Simulation summary

At the RPBE on r2SCAN geometries level, the recoil ejection of SiCl from the surface of Si(110), with one H on each top Si atom, then modified (added HCl: 0.8 per nm²) (kick along the outward normal to the group SiCl as a whole, which has 3 Si-Si bonds to the surface and whose Si lies 2.59 Å below the highest atom, 1.25 nm² cell at 0 K) (remark: the same calculation in r2SCAN missed its lab check on differences between elements' cohesive energies) shows a single-point removal energy of neutral SiCl with no geometry optimization of 5.70 eV.